DFT results

Formula & Case & Method & Remark & Result \\
\hline
gaseous IrCl(PF3)2 & name: chlorobis(trifluorophosphine)iridium & PBE0-D3(BJ)//ωB97X-D3(BJ) & not checked against measurements & vertical ionization energy 9.26 eV; adiabatic ionization energy 8.89 eV; vertical electron affinity 1.67 eV; adiabatic electron affinity 2.33 eV; anion vertical detachment energy 3.02 eV \\
gaseous nPrCHO & name: butanal & r2SCAN-D4//ωB97X-D3(BJ) & this method's mean absolute error is over its lab check's limit & vertical ionization energy 9.56 eV \\
gaseous SnH3(SiH3) & name: trihydrido(silyl)tin & PBE0-D3(BJ)//ωB97X-D3(BJ) & not checked against measurements & vertical ionization energy 10.01 eV; adiabatic ionization energy 9.01 eV \\
gaseous PH2(NH2) & name: aminophosphine & PBE0-D3(BJ)//ωB97X-D3(BJ) & not checked against measurements & vertical ionization energy 9.73 eV; adiabatic ionization energy 8.38 eV \\